Calculated properties

| Formula | Symmetry | System | Theory | Remark | Electronic DOS in a window of about ±0.4 eV centered on the Fermi energy [states/eV per atom] |
|---|---|---|---|---|---|
| Ti7CuAl6 | P2/m, #10 | magnesium dopant on a titanium site (site 2 of 4), 1 out of 14 | PBEsol | - | 0.878 |
| Ca2Zn2Bi3 | P-1 | - | r2SCAN | doubtful: the average over energy may be far from the value at the Fermi level itself, and can even change the other way | 0.113 |
| YB | Cmcm, #63 | neutral missing boron atom, 36-atom simulation cell | HSE06 | - | 0.513 |
| Mg2Hf2ZnCd3 | Fmmm | - | HSE06 | - | 0.320 |